DFT results

crystal; space group; method; remark; mixing energy relative to Ba₂BiSbO₆ and Ba₂AsSbO₆ in the P4/mmm structure [meV per atom]
Ba₄BiAsSb₂O₁₂; I4/mmm; PBEsol; doubtful: the cell and its end members may not have kept one structure; -39.10